Simulation summary

[r2SCAN+rVV10] amorphous Sb30Te70 (remark: a learned potential made the glass; this method failed its lab check; its conductivities tend to be low): kAF (T = 300 K) = 0.161 W m-1 K-1, thermal diffusivity α at 300 K = 0.141 mm²/s